Simulation summary

Crystal  Space group  System  Functional  Remark  E_surf [J m⁻²]
chalcopyrite copper gallium ditelluride (102) surface  I-42d, tetragonal  -  r²SCAN  -  0.40
brownmillerite In2Sr2O5 (010) surface  Ima2, orthorhombic  -  r²SCAN  -  1.13
Pd7Fe (001) surface  I4/mmm, tetragonal  -  r²SCAN  -  1.70
Sr3NiOs2O9  P-3m1  (0001) surface  r²SCAN  -  1.28
Al4SiO8  C2/m  (001) surface  r2SCAN+rVV10  -  1.42
Nb6RhPd  Pm-3  (210) surface  r²SCAN  -  2.58
Tl2Cd5Se8  I-4m2  (112) surface  r2SCAN+rVV10  -  0.43
NaTl (sodium thallide)  Cmcm, orthorhombic  (100)-oriented surface  r2SCAN+rVV10  -  0.34
AgYSb2 (001) surface  P4/nmm, tetragonal  -  r²SCAN  -  0.70
UMn  Fd-3m  (210) surface  r²SCAN  -  2.11
Rh6ScP4 (11-21) surface  P-6, hexagonal  -  r²SCAN  -  1.60
CuMnHfS4  Imma  (010) surface  r²SCAN  -  0.60
chalcopyrite AgGaSe2  I-42d  (211) surface  r2SCAN+rVV10  -  0.59
bct triiron boride (110) surface  -  -  r²SCAN  -  2.34
ZnNb4Si (100) surface  P4/mcc, tetragonal  -  r²SCAN  -  2.42
Ga7PdPr2 (112) surface  P-4m2, tetragonal  -  r²SCAN  -  0.87
Ga4S (101) surface  I4/m, tetragonal  -  r2SCAN+rVV10  perhaps lowered by a distortion  0.00
ZnCu2SiTeS3 (001) surface  Cm, monoclinic  -  r²SCAN  may be polar  0.94
Co5Rh  Cm  (001) surface  GGA-PBEsol  -  2.65
Fe8TaZr3 (02-21) surface  R3m, rhombohedral  -  r²SCAN  -  2.53
AgCa2Si3 (110) surface  Fmmm, orthorhombic  -  r²SCAN  -  1.00
In2TiMg (100) surface  P4/mmm, tetragonal  -  r2SCAN+rVV10  -  1.19
TiTa4B6  Cmmm  (131) surface  r²SCAN  -  3.27
MoNbC (101) surface  Fdd2, orthorhombic  -  r²SCAN  -  2.64